Simulation summary

| Formula | System | Method | Remark | Common logarithm of the zero-point-corrected back-reaction rate in s⁻¹ at 125 °C | Common logarithm of the zero-point-corrected back-reaction rate in s⁻¹ at 400 °C |
|---|---|---|---|---|---|
| N(Si)2 dangling-bond defect near the Si(001)/Si2N2O interface | 4.6 Å into the amorphous Si2N2O from interface 1, total charge 0, reaction: N• + H2 → N-H + H | HISS + transition-state theory with a kT/h prefactor | one path at one site in one model; not checked against measurements | 5.9 | 9.0 |